Computed values

Crystal	Symmetry	System	Theory	Interatomic distance d_Mg–O from the defect Mg, averaged over 3 adjacent O atoms [Å]
ordered Hf0.5Zr0.5O2	Pc, no. 7	Mg substituting for Hf, polar orthorhombic phase, alternating Hf and Zr (001) layers, charge state -2, C1 symmetry	PBEsol at r2SCAN's lattice	2.112